Computed values

A K-on-Rb substitution in F₆InLiRb₂ [Fm-3m, cubic] (1 in every 8 substituted) was studied in vdW-DF3-opt1, where its calculated max. energy gap near E_F equals 5.530 eV and its calculated E_LUMO − E_HOMO equals 5.530 eV.

Within DFT (r2SCAN), a (10-10)-oriented hexagonal SrNiO3 surface [P6_3mc] (film thickness 13.9 Å) is found to have an ionization energy of 4.47 eV.